RuMgAs in P-62m, (10-10) slab, 11.6 Å film by LDA -> density of states N(E) averaged over approximately EF ± 0.2 eV 0.610 states/eV per atom
Ni2PdFe2Mn, slab cut parallel to the (110) plane, about 7 Å thick (on the ordered crystal's own axes) by LDA -> density of states N(E) averaged over approximately EF ± 0.2 eV 0.998 states/eV per atom, spin polarization around the Fermi energy -55.75 %, maximum atom-resolved spin moment 3.877 μB
Ni4PdCo in P3m1, (11-20) slab, 3.8 Å film by HSEsol (remark: doubtful: the run may have ended in a false, metastable or unconverged electronic or spin state) -> density of states N(E) averaged over approximately EF ± 0.2 eV 0.278 states/eV per atom, spin polarization around the Fermi energy 6.46 %, maximum atom-resolved spin moment 2.232 μB
BiSm2O2 in I4/mmm by BEEF-vdW -> density of states N(E) averaged over approximately EF ± 0.2 eV 2.491 states/eV per atom, spin polarization around the Fermi energy 94.53 %, maximum atom-resolved spin moment 5.170 μB
Hf2Sb in I4/mmm by LDA -> density of states N(E) averaged over approximately EF ± 0.2 eV 0.835 states/eV per atom, average electron speed at the Fermi level 3.333 10⁵ m/s
In3AsS2 in Immm, (100) surface, 7.9 Å film by TASK -> density of states N(E) averaged over approximately EF ± 0.2 eV 0.134 states/eV per atom
Al3Ga2IrSc3 in P-62m, (10-10) slab, 17.2 Å film by PBEsol -> density of states N(E) averaged over approximately EF ± 0.2 eV 0.579 states/eV per atom
Ag5Sc4Mg in P4/mmm by r²SCAN -> density of states N(E) averaged over approximately EF ± 0.2 eV 0.703 states/eV per atom
Ta2WGe3Si3 in C2, (001) surface, 19.8 Å film by LDA -> density of states N(E) averaged over approximately EF ± 0.2 eV 0.471 states/eV per atom
AlLa2Si, slab cut parallel to the (110) plane, about 10 Å thick (on the ordered crystal's own axes) by PBEsol -> density of states N(E) averaged over approximately EF ± 0.2 eV 0.743 states/eV per atom
Ta2Ni3 in P4/nmm, (110) surface, 6.6 Å film by r²SCAN -> density of states N(E) averaged over approximately EF ± 0.2 eV 0.613 states/eV per atom
PtRu5 in P-6m2 by r²SCAN -> density of states N(E) averaged over approximately EF ± 0.2 eV 0.891 states/eV per atom
rutile-type ruthenia by WC -> density of states N(E) averaged over approximately EF ± 0.2 eV 0.581 states/eV per atom
PtAl4Si in R-3m, (10-10) surface, 3.7 Å film by PBEsol -> density of states N(E) averaged over approximately EF ± 0.2 eV 0.417 states/eV per atom
W2Ti in I4/mmm by HSE12s -> density of states N(E) averaged over approximately EF ± 0.2 eV 0.862 states/eV per atom, average electron speed at the Fermi level 4.663 10⁵ m/s
Ag4Au4Pd in I4/mmm, (100) slab, 8.6 Å film by HSE06 (remark: doubtful) -> density of states N(E) averaged over approximately EF ± 0.2 eV 0.297 states/eV per atom
NiCoSi4 in Pmmn, (100) slab, 5.6 Å film by r²SCAN (remark: doubtful) -> density of states N(E) averaged over approximately EF ± 0.2 eV 0.465 states/eV per atom
Zr2Hf3CN4 in I4mm by r²SCAN -> density of states N(E) averaged over approximately EF ± 0.2 eV 0.282 states/eV per atom, G_VRH 173.1 GPa, Hill Young's modulus EH 426.7 GPa, c11 485.8 GPa, c12 192.0 GPa, c13 122.7 GPa
Pd2La2Ge in P4/mbm by rev-vdW-DF2 -> density of states N(E) averaged over approximately EF ± 0.2 eV 0.637 states/eV per atom
RuZr2Ge2 in P4/mbm, (100) slab, 6.4 Å film by r²SCAN -> density of states N(E) averaged over approximately EF ± 0.2 eV 0.678 states/eV per atom
Y4SiSe3 in I4/mmm, (100) slab, 5.7 Å film by r²SCAN+SOC (remark: doubtful) -> density of states N(E) averaged over approximately EF ± 0.2 eV 0.375 states/eV per atom
Ag3AuBa3 in C2/m, (100) slab, 11.2 Å film by r²SCAN+SOC -> density of states N(E) averaged over approximately EF ± 0.2 eV 0.613 states/eV per atom
NiHf3Ge2 in Pnma, (100) slab, 15.9 Å film by r²SCAN -> density of states N(E) averaged over approximately EF ± 0.2 eV 0.587 states/eV per atom
V2Hf2C3 in C2/m, (001) slab, 10.0 Å film by PBEsol -> density of states N(E) averaged over approximately EF ± 0.2 eV 0.520 states/eV per atom, spin polarization around the Fermi energy 16.72 %, maximum atom-resolved spin moment 0.619 μB